InGeF7 (P2_1, no. 4) | r2SCAN | wavenumber ν̃ of the most intense IR line 582 cm^-1 | integrated molar absorption coefficient of the strongest IR band 451 km/mol | total IR intensity 2484 km/mol | frequency of the highest polar LO mode 724 cm^-1